Simulation summary

compound, space group, case, functional, work function φ [eV]
Ba3 Bi4 O12(110) surface, "Im-3m, #229", "top layer a half-occupied layer of O, then O", DFT-r2SCAN, 5.62
A-site-ordered perovskite AgCu3V4O12(100) surface, -, "top layer a half-occupied layer of V, then 4 O", DFT-r2SCAN, 5.84
Mo5SiB2, I4/mcm, "(101) surface, ending in half a plane of Mo over Si", DFT-r2SCAN, 4.27
As2 Sc5 Se1(010) surface, "Pnma, #62", "top layer As, then Sc", DFT-r2SCAN, 3.68